Computed values

Q: What does r2SCAN meta-GGA give for C6H5N3 (space group #14)?
A: The ρ is 1.25 g/cm³, the energy relative to the most stable decomposition products is 175 meV/atom and the energy of cohesion is 5.12 eV atom⁻¹.

Task: estimate the r2SCAN+D4 result for C12N2Br2F8 (space group #14).
Answer: ρ 2.50 g/cm³ and energy relative to the most stable decomposition products 356 meV/atom

Q: What does r2SCAN meta-GGA give for ScTe (space group P63/mmc)?
A: The ρ is 5.63 g/cm³, the energy relative to the most stable decomposition products is 17 meV/atom and the electronic DOS g(EF) is 0.59 per eV per atom.
Experiment gives ScTe (hexagonal, P63/mmc) a density of 5.65 g/cm³ (298 K).

Q: What does r2SCAN meta-GGA give for Mn4Co5Ga (space group R-3m)?
A: The ρ is 8.30 g/cm³, the energy relative to the most stable decomposition products is 45 meV/atom, the energy of cohesion is 4.10 eV atom⁻¹ and the electronic DOS g(EF) is 0.70 per eV per atom.